DFT results

We ran r2SCAN on C at the N position in Ca2LiNSe (space group P4/mmm) (1 in 8) and found that its substitutional energy is 3.97 eV.
We ran BLYP on Cd at the Cu position in Al3Cu2 (space group P-3m1) (1 in 12) (remark: doubtful: it includes the strain energy of another functional's geometry) and found that its substitutional energy is 1.78 eV.
We ran PBEsol on Sn at the Zr position (next to 3 C) in AlZr3CN (space group P-3m1) (1 in 18) and found that its substitutional energy is 3.26 eV.
When Ru at the Fe position (site 3 of 3) in Al2Fe3W2 (space group R3m) (1 in 12) is calculated with mBEEF (remark: doubtful: it includes the strain energy of another functional's geometry), the substitutional energy is -0.19 eV.
We ran PET-OMat-S (machine-learned potential) on Sb at the P position (site 6 of 8) in BaP10 (space group Cmc2_1) (1 in 60) and found that its substitutional energy is 0.87 eV.
We ran PBEsol on Ru at the Si position (4-fold site) in benitoite-type BaSi4O9 (1 in 8) and found that its substitutional energy is 7.39 eV.
When Si at the N position in AgH4WNS4 (space group I-4) (1 in 4) is calculated with HSE06+D3(BJ) (remark: doubtful: it includes the strain energy of another functional's geometry), the substitutional energy is 4.47 eV.
We ran WC on Se at the P position in Mg2BaP2 (space group I4/mmm) (1 in 18) (remark: doubtful: it includes the strain energy of another functional's geometry) and found that its substitutional energy is -0.75 eV.
When Pb at the Sn position (next to 6 S) in Sn2Hf2S7Se (space group P3m1) (1 in 6) is calculated with SCAN+rVV10, the substitutional energy is 1.43 eV.
We ran HSE06+D3(BJ) on Se substituting for Te in TiSTe (space group P2/m) (1 in 8) and found that its substitutional energy is -0.60 eV.
We ran PBEsol on F at the C position in tetragonal YC2 (space group I4/mmm) (1 in 16) and found that its substitutional energy is -2.05 eV.
When Ga at the Pd position in PdCs2Te2 (space group Pbam) (1 in 8) is calculated with r2SCAN, the substitutional energy is 1.32 eV.